Computed values

GGA-PBEsol run on Zn2SiAs3 (Cm) (remark: doubtful: it relaxed to a cell whose proportions differ from the given one's by over 8%) finished: calculated band gap = 0.0 eV
PBE0@PBE run on SnGe4Te5 (Cm), -1% uniaxial strain along [100] (remark: doubtful) finished: calculated band gap = 0.9 eV
HSE06 hybrid DFT run on Li2LaYS4 (I-4m2), on the lattice of Li2YLuS4 finished: calculated band gap = 2.8 eV
sX-LDA run on W2MoS5Te (P3m1) finished: calculated band gap = 0.5 eV